(100)-oriented TiN with 16.8 × 10¹⁴ hydrogen atoms/cm² added to its bare surface, recoil ejection of NH3 from the surface, NH3 launched as a whole with 1.636 eV along the outward normal, its N having 1 bond to surface Ti and lying 0.49 Å below the outermost atom, 0.71 nm² surface cell, T = 0 K, single trajectory by r²SCAN molecular dynamics (remark: may be off, as the trajectory didn't conserve energy well) => instantaneous restoring force experienced by the NH3 moiety at time 13.3 fs 1.19 eV/Å, instantaneous restoring force experienced by the NH3 moiety at time 28.3 fs 0.79 eV/Å, instantaneous restoring force experienced by the NH3 moiety at time 49.3 fs 0.37 eV/Å, instantaneous restoring force experienced by the NH3 moiety at time 76.3 fs 0.11 eV/Å, instantaneous restoring force experienced by the NH3 moiety at time 106.3 fs 0.02 eV/Å